Computed values

| Crystal | Space group | Method | Remark | Result |
|---|---|---|---|---|
| La3Ag3As4 | I-43d | r2SCAN | - | cell volume per atom 23.7 Å³ per atom |
| terbium lead oxide Tb₂PbO | P4/nmm, no. 129 | HSE06 | 4f levels left out | computed energy gap 0.00 eV |
| AgZnGaTe3 | I-42d | r2SCAN | - | total magnetic moment per atom 0.00 μB/atom |
| titanium niobium carbide TiNb₅C₄ | C2/m, no. 12 | r2SCAN | - | volumetric mass density 7.24 g/cm^3; energy above the convex hull of competing phases 46 meV per atom; energy of cohesion 7.39 eV atom⁻¹; total density of states (TDOS) at EF 0.38 per eV per atom |